First-principles data

amorphous In-Ga-O with In:Ga = 1:2, In atom (bonded to 5 O; to 6 O without the defect; 3.54 Å from the defect) at an O vacancy (charge 0; the missing O was bonded to 2 Ga; nearest metals Ga at 1.6 Å, Ga at 1.7 Å, Ga at 2.6 Å, In at 3.3 Å and In at 3.5 Å) | r²SCAN (remark: not checked against measurements; a learned potential made the glass; with the core hole its sign may differ) | initial-state In 1s core-level shift (CLS) from the mean In binding energy in the defect-free film: -0.09 eV | initial-state In 1s core-level shift (CLS) from the same atom's binding energy in the pristine structure: 0.13 eV
non-crystalline In–Ga–Zn oxide with [In]:[Ga]:[Zn] = 2:1:2, In atom (bonded to 6 O; 2.64 Å from the defect) at interstitial H (charge +1; as a hydroxyl; nearest metals Zn at 2.5 Å, In at 2.6 Å, In at 2.7 Å, Zn at 2.9 Å and In at 3.1 Å) | r²SCAN (remark: not checked against measurements; a learned potential made the glass; without the cell's charged background, about 0.2 eV higher per unit of positive charge; with the core hole its sign may differ) | initial-state In 1s core-level shift (CLS) from the mean In binding energy in the defect-free film: 0.11 eV | initial-state In 1s core-level shift (CLS) from the same atom's binding energy in the pristine structure: 0.13 eV
non-crystalline In–Ga–Zn oxide with [In]:[Ga]:[Zn] = 1:1:2, In atom (bonded to 4 O; to 5 O without the defect; 2.28 Å from the defect) at an O vacancy (charge +2; the missing O was bonded to 2 In and 1 Ga; nearest metals In at 2.3 Å, In at 2.3 Å, Ga at 3.2 Å, Ga at 3.3 Å and Ga at 3.3 Å) | r²SCAN (remark: not checked against measurements; a learned potential made the glass; includes a lasting rearrangement of the glass; without the cell's charged background, about 0.2 eV higher per unit of positive charge; with the core hole its sign may differ) | initial-state In 1s core-level shift (CLS) from the mean In binding energy in the defect-free film: 0.27 eV | initial-state In 1s core-level shift (CLS) from the same atom's binding energy in the pristine structure: 0.18 eV
amorphous In-Zn-O with In:Zn = 5:1, In atom (bonded to 5 O; to 4 O without the defect; 2.94 Å from the defect) at interstitial H (charge -1; as a hydroxyl; nearest metals In at 2.7 Å, In at 2.7 Å, In at 2.9 Å, In at 3.3 Å and In at 3.3 Å) | r²SCAN (remark: not checked against measurements; a learned potential made the glass; metals trap two of the electrons, and in HSE06 such forms are almost never as stable as charge +1; includes a lasting rearrangement of the glass; without the cell's charged background, about 0.2 eV higher per unit of positive charge; with the core hole its sign may differ) | initial-state In 1s core-level shift (CLS) from the mean In binding energy in the defect-free film: -0.26 eV | initial-state In 1s core-level shift (CLS) from the same atom's binding energy in the pristine structure: -0.59 eV
amorphous In-Ga-Zn oxide (In:Ga:Zn = 2:3:1), In atom (bonded to 5 O; to 4 O without the defect; 3.17 Å from the defect) at interstitial H (charge -1; as H on metal; nearest metals Ga at 1.7 Å, Zn at 1.8 Å, Ga at 2.7 Å, Ga at 3.1 Å and In at 3.2 Å) | r²SCAN (remark: not checked against measurements; a learned potential made the glass; usually not the lowest form at this charge; without the cell's charged background, about 0.2 eV higher per unit of positive charge; with the core hole its sign may differ) | initial-state In 1s core-level shift (CLS) from the mean In binding energy in the defect-free film: 0.30 eV | initial-state In 1s core-level shift (CLS) from the same atom's binding energy in the pristine structure: -0.06 eV
amorphous In-Ga-O with In:Ga = 3:1, In atom (neighbours O at 2.07, 2.11, 2.16 and 2.20 Å; H at 1.79 Å; nearest metal In at 3.36 Å; 1.79 Å from the defect) at interstitial H (charge -1; as H on metal; nearest metals In at 1.8 Å, In at 1.9 Å, In at 3.0 Å, In at 3.1 Å and In at 3.1 Å) | r²SCAN (remark: not checked against measurements; a learned potential made the glass; usually not the lowest form at this charge; without the cell's charged background, about 0.2 eV higher per unit of positive charge; with the core hole its sign may differ) | initial-state In 1s core-level shift (CLS) from the mean In binding energy in the defect-free film: 0.08 eV | initial-state In 1s core-level shift (CLS) from the same atom's binding energy in the pristine structure: -0.18 eV
amorphous In-Zn-O with In:Zn = 1:2, In atom (bonded to 6 O; 3.61 Å from the defect) at an O vacancy holding one H (charge -1; as H on metal; the missing O was bonded to 4 Zn; nearest metals Zn at 1.7 Å, Zn at 1.7 Å, Zn at 1.9 Å, Zn at 2.3 Å and Zn at 3.2 Å) | r²SCAN (remark: not checked against measurements; a learned potential made the glass; it may ionize in a larger cell; metals trap two of the electrons, and in HSE06 such forms are almost never as stable as charge +1; without the cell's charged background, about 0.2 eV higher per unit of positive charge; with the core hole its sign may differ) | initial-state In 1s core-level shift (CLS) from the mean In binding energy in the defect-free film: 0.00 eV | initial-state In 1s core-level shift (CLS) from the same atom's binding energy in the pristine structure: 0.18 eV
amorphous In-Zn-O with In:Zn = 1:3, In atom (bonded to 4 O; 2.50 Å from the defect) at interstitial H (charge -1; as H on metal; nearest metals Zn at 1.7 Å, In at 1.9 Å, Zn at 2.2 Å, In at 2.5 Å and Zn at 2.9 Å) | r²SCAN (remark: not checked against measurements; a learned potential made the glass; usually not the lowest form at this charge; without the cell's charged background, about 0.2 eV higher per unit of positive charge; with the core hole its sign may differ) | initial-state In 1s core-level shift (CLS) from the mean In binding energy in the defect-free film: 0.00 eV | initial-state In 1s core-level shift (CLS) from the same atom's binding energy in the pristine structure: -0.02 eV
non-crystalline In–Ga–Zn oxide with [In]:[Ga]:[Zn] = 3:1:1, In atom (bonded to 5 O; 3.77 Å from the defect) at an O vacancy (charge 0; the missing O was bonded to 3 In; nearest metals In at 1.7 Å, In at 1.9 Å, In at 2.0 Å, In at 3.6 Å and Zn at 3.7 Å) | r²SCAN (remark: not checked against measurements; a learned potential made the glass; with the core hole its sign may differ) | initial-state In 1s core-level shift (CLS) from the mean In binding energy in the defect-free film: 0.05 eV | initial-state In 1s core-level shift (CLS) from the same atom's binding energy in the pristine structure: 0.03 eV
amorphous In-Ga-O with In:Ga = 2:1, In atom (bonded to 5 O and 1 H; to 6 O without the defect; 2.20 Å from the defect) at an O vacancy holding two H (charge 0; as two H on metals; the missing O was bonded to 2 In and 2 Ga; nearest metals Ga at 2.0 Å, Ga at 2.0 Å, In at 2.6 Å, In at 2.6 Å and Ga at 3.5 Å) | r²SCAN (remark: not checked against measurements; a learned potential made the glass; with the core hole its sign may differ) | initial-state In 1s core-level shift (CLS) from the mean In binding energy in the defect-free film: 0.34 eV | initial-state In 1s core-level shift (CLS) from the same atom's binding energy in the pristine structure: 0.08 eV
amorphous In-Ga oxide (In:Ga = 1:5), In atom (bonded to 6 O; 3.34 Å from the defect) at interstitial H (charge -1; as H on metal; nearest metals Ga at 1.6 Å, In at 2.0 Å, In at 3.3 Å, Ga at 3.4 Å and Ga at 3.5 Å) | r²SCAN (remark: not checked against measurements; a learned potential made the glass; usually not the lowest form at this charge; without the cell's charged background, about 0.2 eV higher per unit of positive charge; with the core hole its sign may differ) | initial-state In 1s core-level shift (CLS) from the mean In binding energy in the defect-free film: -0.22 eV | initial-state In 1s core-level shift (CLS) from the same atom's binding energy in the pristine structure: -0.10 eV
non-crystalline In–Ga–Zn oxide with [In]:[Ga]:[Zn] = 4:1:1, In atom (with a share of the trapped electrons; neighbours O at 2.13, 2.18, 2.19, 2.28 and 2.36 Å; nearest metal In at 2.92 Å; 2.16 Å from the defect) at an O vacancy (charge 0; the missing O was bonded to 4 In; nearest metals In at 1.9 Å, In at 2.2 Å, In at 2.3 Å, In at 2.7 Å and In at 3.9 Å) | r²SCAN (remark: not checked against measurements; a learned potential made the glass; with the core hole its sign may differ) | initial-state In 1s core-level shift (CLS) from the mean In binding energy in the defect-free film: 0.36 eV | initial-state In 1s core-level shift (CLS) from the same atom's binding energy in the pristine structure: 0.28 eV
amorphous In-Ga-Zn oxide (In:Ga:Zn = 1:3:2), In atom (bonded to 5 O; 3.36 Å from the defect) at interstitial H (charge +1; as a hydroxyl; nearest metals Ga at 2.4 Å, Ga at 2.5 Å, Ga at 2.5 Å, Zn at 2.6 Å and In at 3.1 Å) | r²SCAN (remark: not checked against measurements; a learned potential made the glass; without the cell's charged background, about 0.2 eV higher per unit of positive charge; with the core hole its sign may differ) | initial-state In 1s core-level shift (CLS) from the mean In binding energy in the defect-free film: 0.28 eV | initial-state In 1s core-level shift (CLS) from the same atom's binding energy in the pristine structure: 0.17 eV
non-crystalline In–Ga–Zn oxide with [In]:[Ga]:[Zn] = 2:1:3, In atom (bonded to 4 O; 3.95 Å from the defect) at an O vacancy (charge +2; the missing O was bonded to 3 In and 1 Ga; nearest metals In at 2.2 Å, In at 2.3 Å, In at 2.5 Å, Ga at 2.6 Å and Ga at 3.1 Å) | r²SCAN (remark: not checked against measurements; a learned potential made the glass; without the cell's charged background, about 0.2 eV higher per unit of positive charge; with the core hole its sign may differ) | initial-state In 1s core-level shift (CLS) from the mean In binding energy in the defect-free film: 0.64 eV | initial-state In 1s core-level shift (CLS) from the same atom's binding energy in the pristine structure: 0.11 eV
amorphous In-Ga oxide (In:Ga = 1:1), In atom (with a share of the trapped electrons; neighbours O at 2.03, 2.11 and 2.27 Å; nearest metal In at 2.73 Å; 4.74 Å from the defect) at interstitial H (charge -1; as a hydroxyl; nearest metals Ga at 2.4 Å, Ga at 2.6 Å, Ga at 2.6 Å, In at 2.7 Å and In at 3.4 Å) | r²SCAN (remark: not checked against measurements; a learned potential made the glass; metals trap two of the electrons, and in HSE06 such forms are almost never as stable as charge +1; without the cell's charged background, about 0.2 eV higher per unit of positive charge; with the core hole its sign may differ) | initial-state In 1s core-level shift (CLS) from the mean In binding energy in the defect-free film: 0.07 eV | initial-state In 1s core-level shift (CLS) from the same atom's binding energy in the pristine structure: 0.00 eV
non-crystalline In–Ga–Zn oxide with [In]:[Ga]:[Zn] = 1:2:1, In atom (with a share of the trapped electrons; neighbours O at 2.06, 2.15, 2.33 and 2.64 Å; nearest metal Zn at 2.53 Å; 3.44 Å from the defect) at interstitial H (charge -1; as a hydroxyl; nearest metals Zn at 2.3 Å, Zn at 2.4 Å, Ga at 2.6 Å, Zn at 2.8 Å and Ga at 3.1 Å) | r²SCAN (remark: not checked against measurements; a learned potential made the glass; metals trap two of the electrons, and in HSE06 such forms are almost never as stable as charge +1; without the cell's charged background, about 0.2 eV higher per unit of positive charge; with the core hole its sign may differ) | initial-state In 1s core-level shift (CLS) from the mean In binding energy in the defect-free film: 0.13 eV | initial-state In 1s core-level shift (CLS) from the same atom's binding energy in the pristine structure: -0.09 eV
amorphous In-Ga-Zn oxide (In:Ga:Zn = 3:2:1), In atom (bonded to 5 O; 3.25 Å from the defect) at interstitial H (charge -1; as H on metal; nearest metals Zn at 1.7 Å, Zn at 1.8 Å, Ga at 3.1 Å, Zn at 3.1 Å and Ga at 3.2 Å) | r²SCAN (remark: not checked against measurements; a learned potential made the glass; usually not the lowest form at this charge; without the cell's charged background, about 0.2 eV higher per unit of positive charge; with the core hole its sign may differ) | initial-state In 1s core-level shift (CLS) from the mean In binding energy in the defect-free film: 0.26 eV | initial-state In 1s core-level shift (CLS) from the same atom's binding energy in the pristine structure: -0.09 eV
amorphous In-Zn-O with In:Zn = 1:5, In atom (with a share of the trapped electrons; neighbours O at 2.05, 2.11 and 2.18 Å; nearest metal Zn at 2.73 Å; 1.8 Å from the defect) at an O vacancy (charge 0; the missing O was bonded to 1 In and 3 Zn; nearest metals Zn at 1.7 Å, In at 1.8 Å, Zn at 2.1 Å, Zn at 2.2 Å and Zn at 3.2 Å) | r²SCAN (remark: not checked against measurements; a learned potential made the glass; includes a lasting rearrangement of the glass; with the core hole its sign may differ) | initial-state In 1s core-level shift (CLS) from the mean In binding energy in the defect-free film: 0.62 eV | initial-state In 1s core-level shift (CLS) from the same atom's binding energy in the pristine structure: 0.41 eV
non-crystalline In–Ga–Zn oxide with [In]:[Ga]:[Zn] = 1:3:6, In atom (bonded to 6 O; 3.59 Å from the defect) at interstitial H (charge -1; as H on metal; nearest metals Zn at 1.7 Å, Zn at 1.8 Å, Zn at 1.9 Å, Zn at 2.4 Å and Ga at 3.1 Å) | r²SCAN (remark: not checked against measurements; a learned potential made the glass; usually not the lowest form at this charge; includes a lasting rearrangement of the glass; without the cell's charged background, about 0.2 eV higher per unit of positive charge; with the core hole its sign may differ) | initial-state In 1s core-level shift (CLS) from the mean In binding energy in the defect-free film: -0.26 eV | initial-state In 1s core-level shift (CLS) from the same atom's binding energy in the pristine structure: 0.17 eV
a-InGaZnO$_4$ obtained at a quenching rate of 3 K ps⁻¹, In atom (with a share of the trapped electrons; neighbours O at 2.20, 2.27, 2.28, 2.29 and 2.41 Å; nearest metal Ga at 2.86 Å; 1.78 Å from the defect) at an O vacancy with one H 2.3 Å away (charge -1; as H on metal; the missing O was bonded to 2 In and 1 Ga; the metals nearest to the vacant site are Ga at 1.4 Å, In at 1.8 Å, In at 2.2 Å, Ga at 3.3 Å and Zn at 3.5 Å) | r²SCAN (remark: not checked against measurements; a learned potential made the glass; metals trap two of the electrons, and in HSE06 such forms are almost never as stable as charge +1; without the cell's charged background, about 0.2 eV higher per unit of positive charge; with the core hole its sign may differ) | initial-state In 1s core-level shift (CLS) from the mean In binding energy in the defect-free film: 0.59 eV | initial-state In 1s core-level shift (CLS) from the same atom's binding energy in the pristine structure: 0.45 eV
amorphous In$_2$O$_3$, In atom (bonded to 5 O; 3.70 Å from the defect) at interstitial H (charge +1; as a hydroxyl; nearest metals In at 2.5 Å, In at 2.6 Å, In at 2.6 Å, In at 3.0 Å and In at 3.4 Å) | r²SCAN (remark: not checked against measurements; a learned potential made the glass; without the cell's charged background, about 0.2 eV higher per unit of positive charge; with the core hole its sign may differ) | initial-state In 1s core-level shift (CLS) from the mean In binding energy in the defect-free film: 0.41 eV | initial-state In 1s core-level shift (CLS) from the same atom's binding energy in the pristine structure: 0.06 eV
amorphous In-Ga-Zn oxide (In:Ga:Zn = 10:1:1), In atom (bonded to 6 O; to 5 O without the defect; 3.83 Å from the defect) at an O vacancy (charge +2; the missing O was bonded to 2 In and 1 Ga; nearest metals Ga at 2.1 Å, In at 2.4 Å, In at 2.4 Å, Zn at 2.9 Å and In at 3.5 Å) | r²SCAN (remark: not checked against measurements; a learned potential made the glass; without the cell's charged background, about 0.2 eV higher per unit of positive charge; with the core hole its sign may differ) | initial-state In 1s core-level shift (CLS) from the mean In binding energy in the defect-free film: -0.27 eV | initial-state In 1s core-level shift (CLS) from the same atom's binding energy in the pristine structure: -0.48 eV
amorphous In-Zn-O with In:Zn = 2:1, In atom (bonded to 6 O; 3.99 Å from the defect) at an O vacancy holding one H (charge -1; as H on metal; the missing O was bonded to 3 In and 1 Zn; nearest metals In at 1.8 Å, In at 2.3 Å, Zn at 2.7 Å, In at 3.7 Å and In at 3.8 Å) | r²SCAN (remark: not checked against measurements; a learned potential made the glass; it may ionize in a larger cell; metals trap two of the electrons, and in HSE06 such forms are almost never as stable as charge +1; without the cell's charged background, about 0.2 eV higher per unit of positive charge; with the core hole its sign may differ) | initial-state In 1s core-level shift (CLS) from the mean In binding energy in the defect-free film: 0.34 eV | initial-state In 1s core-level shift (CLS) from the same atom's binding energy in the pristine structure: 0.12 eV